Formula	Symmetry	System	Functional	Remark	Surface energy [J/m²]	measured
B3 titanium monocarbide(110)	-	8.3 Å thick layer	PBE	doubtful: it includes the strain energy of another functional's geometry	1.94	TiC (Fm-3m): mean surface energy = 1.19 J/m² (face)
Cd2PCl	P3m1	(11-20) surface, 8.6 Å film	PBEsol	-	0.21	-
trigonal ordered AlP₀.₅As₀.₅(112̄0)	P3m1, No. 156	7.9 Å thick layer	r2SCAN	doubtful: it includes the strain energy of another functional's geometry	0.84	-
monoclinic AlInGa₄As₆(010)	Cm, No. 8	18.2 Å thick layer	PET-OMAD-S (machine-learned potential)	-	0.61	-
Pb3SnSeTe3	P4/mmm	(110) surface, 9.7 Å film	SevenNet-0 (machine-learned potential)	-	0.15	-
chalcopyrite magnesium germanium phosphide(110)	-	8.2 Å thick layer	SevenNet-0 (machine-learned potential)	-	0.65	-
half-Heusler ScNiSb	F-43m	(110) surface, 4.3 Å film	SevenNet-0+D3(BJ) (machine-learned potential)	-	1.50	-
orthorhombic ordered Ga₀.₅Al₀.₅As(110)	Pmn2₁, No. 31	10.8 Å thick layer	PET-MAD-S 1.6 (machine-learned potential)	-	1.23	-